Calculated properties

- Co2NiCu2Al5 (Cm): r2SCAN+rVV10 density of states within about 0.2 eV of the Fermi level 0.504 states/eV per atom
- CoCu$_{5}$Pd$_{3}$ (Imm2): DFT-PBEsol density of states within about 0.2 eV of the Fermi level 0.957 states/eV per atom, spin polarisation near the Fermi level -65.28 %, largest spin moment on one atom 1.768 μB
- Pb$_{2}$Cr$_{3}$As$_{2}$O$_{2}$ (I-4m2), (001) plane strained biaxially by -3%: DFT (LDA) density of states within about 0.2 eV of the Fermi level 0.649 states/eV per atom, spin polarisation near the Fermi level 30.62 %, largest spin moment on one atom 2.946 μB
- rock-salt titanium monocarbide (Fm-3m), ε = +1% along [110], all other strain components zero: DFT (LDA) density of states within about 0.2 eV of the Fermi level 0.155 states/eV per atom, mean Fermi velocity 5.406 10⁵ m/s
- GdCoSn$_{2}$ (Cmmm), lattice parameters set to GdCoGa$_{2}$ values: optPBE-vdW density of states within about 0.2 eV of the Fermi level 0.495 states/eV per atom, spin polarisation near the Fermi level -5.73 %, largest spin moment on one atom 6.750 μB
- SnSb$_{3}$ (R-3m), ε = +2% along [11-20], all other strain components zero: DFT (LDA) density of states within about 0.2 eV of the Fermi level 0.325 states/eV per atom
- ScNi$_{2}$Ga$_{7}$ (I4/mmm), lattice parameters set to ScPt$_{2}$Ga$_{7}$ values: DFT (r2SCAN) density of states within about 0.2 eV of the Fermi level 0.291 states/eV per atom
- HfW2TaC4 (C2/m): DFT (r2SCAN) density of states within about 0.2 eV of the Fermi level 0.238 states/eV per atom
- DyRu₂BP (No. 63): hybrid DFT (HSE06) density of states within about 0.2 eV of the Fermi level 0.342 states/eV per atom, spin polarisation near the Fermi level -1.71 %, largest spin moment on one atom 5.016 μB
- FeRu4In5 (P4/mmm): AM05 density of states within about 0.2 eV of the Fermi level 1.115 states/eV per atom, spin polarisation near the Fermi level -27.20 %, largest spin moment on one atom 2.142 μB
- W$_{4}$IrPt$_{3}$ (Fmm2): vdW-DF-cx density of states within about 0.2 eV of the Fermi level 0.571 states/eV per atom
- Ti$_{4}$AlC$_{2}$Se (P-6m2): OFR2 density of states within about 0.2 eV of the Fermi level 0.264 states/eV per atom